First-principles data

| compound | space group | system | functional | remark | result |
|---|---|---|---|---|---|
| tetragonal Ca$_{2}$TiRh$_{4}$As$_{3}$ | P-4m2, #115 | phosphorus-for-arsenic substitution (4-fold site), 1 in 9 | DFT (PBEsol) | - | density of states within about 0.4 eV of the Fermi level 0.591 states/eV per atom |
| monoclinic Ga$_{4}$N$_{2}$PAs | Cm, #8 | neutral nitrogen-on-phosphorus antisite, 32-atom cell, from the pure elements | optPBE-vdW | doubtful: it includes the strain energy of another functional's geometry | formation energy -0.60 eV |
| CaRh6As4 | P-6m2 | Sn substituting for As (9-fold site), 1 in 12 | HSE06 hybrid DFT | - | substitution energy 0.60 eV |
| (1 1 0)-oriented tetragonal Sc$_{2}$RuCo surface | P4/mmm, #123 | 4.4 Å film | PET-OMat-S (machine-learned potential) | - | surface energy 1.58 J/m² |
| rhombohedral Ta$_{4}$Nb$_{2}$VC$_{7}$ | R3m, #160 | - | DFT (PBEsol) | - | density of states within about 0.4 eV of the Fermi level 0.368 states/eV per atom |
| (0 0 1)-oriented orthorhombic YCo$_{2}$In surface | Pmma, #51 | 14.1 Å film | HISS | - | net magnetic moment 0.87 μB per atom |
| tetragonal Fe$_{4}$Pt$_{3}$Pd | P4/mmm, #123 | neutral platinum-on-iron antisite, 32-atom cell, from the pure elements | DFT (PBEsol) | - | formation energy 0.07 eV |
| double perovskite Ca2FeMoO6(010) surface | - | 5.5 Å slab | r2SCAN meta-GGA | doubtful: the gap is so narrow that the bands may be crossed or inverted | calculated band gap 0.02 eV |
| LaYRhCu | F-43m | - | DFT (PBEsol) | - | elastic constant C44 19.50 GPa; Poisson's ratio (Hill average) 0.376; longitudinal speed of sound in a polycrystal 3.909 km/s; transverse speed of sound in a polycrystal 1.744 km/s; elastic Debye temperature 211.7 K |
| orthorhombic CaCu$_{2}$O$_{3}$ | Pmmn, #59 | germanium-for-oxygen substitution (3-fold site), 1 in 24 | HSE06 hybrid DFT | doubtful: the cell isn't fully relaxed | density of states within about 0.4 eV of the Fermi level 0.047 states/eV per atom |
| tetragonal CaLaPd$_{5}$P$_{2}$ | P4/mmm, #123 | - | rev-vdW-DF2 | - | density of states within about 0.4 eV of the Fermi level 0.263 states/eV per atom |
| Ti$_{2}$GaC MAX phase | P6$_{3}$/mmc, #194 | cobalt-for-gallium substitution, 1 in 8 | HISS | - | density of states within about 0.4 eV of the Fermi level 0.290 states/eV per atom; spin polarisation near the Fermi level 4.29 %; net spin moment of the cell 2.718 μB; largest spin moment on one atom 2.596 μB |
| orthorhombic ordered EuZn$_{2}$Si$_{0.5}$Ge$_{1.5}$ | Amm2, #38 | - | DFT (PBEsol) | - | formation energy -0.44 eV per atom |
| GeO | - | As substituting for O in a sheet, 25% As | r2SCAN+SOC | doubtful | work function 4.05 eV |
| (10-10)-oriented trigonal La$_{3}$In$_{2}$Ga surface | P-3m1, #164 | 14.1 Å film | DFT (PBEsol) | - | surface energy 0.99 J/m² |
| (0 1 0)-oriented orthorhombic ordered Hg$_{0.5}$Zn$_{0.5}$Se$_{0.5}$Te$_{0.5}$ surface | Pmn2$_{1}$, #31 | 8.7 Å film | optPBE-vdW | - | ionization potential 5.17 eV |
| (1 1 0)-oriented cubic Cs$_{2}$TcBr$_{6}$ surface | Fm-3m, #225 | 3.7 Å film | MACE-MPA-0 (machine-learned potential) | - | surface energy 0.11 J/m² |
| trigonal Hg$_{2}$Zn$_{4}$S$_{3}$Se$_{3}$ | P3m1, #156 | cadmium-for-mercury substitution (site 2 of 2), 1 in 8 | r2SCAN meta-GGA | - | lattice constant a 4.023 Å; lattice constant c 19.85 Å; mean distance from the doped site to its 4 nearest neighbours 2.543 Å; change in volume per atom -0.086 % |
| rhombohedral TaS$_{2}$ | R-3m, #166 | scandium-for-tantalum substitution, 25% Sc | r2SCAN+rVV10 | - | density of states within about 0.4 eV of the Fermi level 0.304 states/eV per atom |
| tetragonal Ta$_{5}$Te$_{2}$ | I4/mmm, #139 | 2D sheet, 1 layer | r2SCAN+D3(BJ) | - | cleavage energy 0.68 J/m² |
| Fe2Ni5 | C2/c | (110) surface, 8.0 Å film | r2SCAN meta-GGA | - | work function 4.53 eV |
| tetragonal Fe$_{2}$CoPt | I-4m2, #119 | - | r2SCAN meta-GGA | - | density of states within about 0.4 eV of the Fermi level 0.742 states/eV per atom; spin polarisation near the Fermi level -64.83 %; largest spin moment on one atom 3.119 μB |
| InGa2Al3P6 | P-4m2 | neutral Ga-on-Al antisite (site 1 of 2), 24-atom cell, from the pure elements | PET-OMat-S (machine-learned potential) | - | formation energy 0.41 eV |
| tetragonal Zr$_{5}$Al$_{3}$ | I4/mcm, #140 | - | MACE-MPA-0 (machine-learned potential) | - | volume 20.6 Å³ per atom |
| RbLi2F3 | I4/mmm, #139 | (100) surface, 9.6 Å slab | WC | - | calculated band gap 5.79 eV |
| hexagonal MgScAu$_{2}$Si$_{2}$ | P-6m2, #187 | - | DFT (PBEsol) | - | elastic constant C33 143.9 GPa; elastic constant C44 54.43 GPa; Poisson's ratio (Hill average) 0.283; longitudinal speed of sound in a polycrystal 4.760 km/s; transverse speed of sound in a polycrystal 2.617 km/s; elastic Debye temperature 336.7 K |
| (1 0 0)-oriented orthorhombic ordered Ga$_{0.4}$Al$_{0.6}$As$_{0.6}$Sb$_{0.4}$ surface | Imm2, #44 | 8.3 Å film | HSE06 hybrid DFT | - | ionization potential 5.20 eV |
| (1 0 0)-oriented tetragonal Li$_{2}$AgAsS$_{4}$ surface | I-42m, #121 | 8.3 Å film | sX-LDA | - | calculated band gap 1.73 eV |
| K2PdCdHgCl8 | Cm | - | MACE-MPA-0 (machine-learned potential) | - | formation energy -1.23 eV per atom |
| (1 1 0)-oriented rhombohedral Pd$_{2}$Ni$_{2}$Zn$_{3}$ surface | R-3m, #166 | 10.5 Å film | DFT (PBEsol) | - | mean distance to the nearest neighbour 2.419 Å; distance between the film's outermost nuclei 9.862 Å; shortest distance between two atoms 2.308 Å |
| orthorhombic CsHg$_{2}$InTe$_{4}$ | I222, #23 | neutral vacant cesium site, 32-atom cell | DFT-LDA | - | net spin moment of the cell 0.969 μB; largest spin moment on one atom 0.104 μB |
| triclinic ordered In$_{0.75}$Al$_{0.25}$P$_{0.625}$As$_{0.375}$ | P1, #1 | tin-for-phosphorus substitution (site 3 of 5), 1 in 10 | HSE06 hybrid DFT | doubtful: it includes the strain energy of another functional's geometry | substitution energy 1.96 eV |